compound; space group; case; theory; remark; result
NaRbO; P4/nmm, tetragonal; electrons; r2SCAN + SOC; -; "Seebeck coefficient S at T = 600 K and doping concentration 1e+18 cm⁻³ -447 uV/K; Seebeck coefficient S at T = 600 K and doping concentration 1e+19 cm⁻³ -253 uV/K; Seebeck coefficient S at T = 600 K and doping concentration 1e+20 cm⁻³ -93 uV/K"
ScCuTe2; R3m, rhombohedral; holes; r2SCAN + SOC; The undoped crystal's own electrons and holes change the coefficient by 10 μV/K or more up to 10¹⁹ per cm³ at 300 K, up to 10²⁰ at 600 K and up to 10²⁰ at 900 K, and the second set's often at heavier doping and lower temperature too. Those values, of which some even have their sign reversed, hang on the overlap, and on giving electrons and holes the same relaxation time. r2SCAN can close a real gap. HSE06 gives these bands a gap of 0.40 eV; "Seebeck coefficient S at T = 600 K and doping concentration 1e+18 cm⁻³ -7 uV/K; Seebeck coefficient S at T = 600 K and doping concentration 1e+19 cm⁻³ 6 uV/K; Seebeck coefficient S at T = 600 K and doping concentration 1e+20 cm⁻³ 81 uV/K"
Cd8Te7Se; F-43m, cubic; electrons; HSE06 + SOC; -; "Seebeck coefficient S at T = 600 K and doping concentration 1e+18 cm⁻³ -301 uV/K; Seebeck coefficient S at T = 600 K and doping concentration 1e+19 cm⁻³ -131 uV/K"
Mg2BaSi2O7; C2/c, monoclinic; holes; r2SCAN + SOC; The holes are so heavy that they may hop rather than move in bands, which the calculation assumes; "Seebeck coefficient S at T = 600 K and doping concentration 1e+18 cm⁻³ 808 uV/K; Seebeck coefficient S at T = 600 K and doping concentration 1e+19 cm⁻³ 609 uV/K; Seebeck coefficient S at T = 600 K and doping concentration 1e+20 cm⁻³ 411 uV/K; Seebeck coefficient S at T = 600 K and doping concentration 1e+21 cm⁻³ 216 uV/K"
AuAgS; P21/m, monoclinic; holes; HSE06 + SOC; -; "Seebeck coefficient S at T = 600 K and doping concentration 1e+18 cm⁻³ 546 uV/K; Seebeck coefficient S at T = 600 K and doping concentration 1e+19 cm⁻³ 350 uV/K; Seebeck coefficient S at T = 600 K and doping concentration 1e+20 cm⁻³ 170 uV/K; Seebeck coefficient S at T = 600 K and doping concentration 1e+21 cm⁻³ 59 uV/K"
ScY2N3; P-3m1, trigonal; electrons; HSE06 + SOC; -; "Seebeck coefficient S at T = 600 K and doping concentration 1e+18 cm⁻³ -536 uV/K; Seebeck coefficient S at T = 600 K and doping concentration 1e+19 cm⁻³ -340 uV/K; Seebeck coefficient S at T = 600 K and doping concentration 1e+20 cm⁻³ -158 uV/K; Seebeck coefficient S at T = 600 K and doping concentration 1e+21 cm⁻³ -45 uV/K"
thortveitite (scandium pyrosilicate); -; electrons; r2SCAN + SOC; -; "Seebeck coefficient S at T = 600 K and doping concentration 1e+18 cm⁻³ -680 uV/K; Seebeck coefficient S at T = 600 K and doping concentration 1e+19 cm⁻³ -482 uV/K; Seebeck coefficient S at T = 600 K and doping concentration 1e+20 cm⁻³ -287 uV/K; Seebeck coefficient S at T = 600 K and doping concentration 1e+21 cm⁻³ -116 uV/K"
AuBaAs; P63/mmc, hexagonal; electrons; r2SCAN + SOC; The undoped crystal's own electrons and holes change the coefficient by 10 μV/K or more up to 10²⁰ per cm³ at 300 K, up to 10²⁰ at 600 K and up to 10²⁰ at 900 K, and the second set's often at heavier doping and lower temperature too. Those values, of which some even have their sign reversed, hang on the overlap, and on giving electrons and holes the same relaxation time. r2SCAN can close a real gap; "Seebeck coefficient S at T = 600 K and doping concentration 1e+18 cm⁻³ -9 uV/K; Seebeck coefficient S at T = 600 K and doping concentration 1e+19 cm⁻³ -13 uV/K; Seebeck coefficient S at T = 600 K and doping concentration 1e+20 cm⁻³ -52 uV/K; Seebeck coefficient S at T = 600 K and doping concentration 1e+21 cm⁻³ -47 uV/K"